Calculated properties

Calculations on ε-ytterbium(III) sulfide with HSE yield a theoretical direct gap Eg^dir of 2.14 eV.
With r2SCAN+U, we obtain for PuLiRb2Br6 (P21/c) a dNN(Li–Br) of 2.74 Å, a dNN(Pu–Br) of 2.87 Å and a dNN(Rb–Br) of 3.47 Å.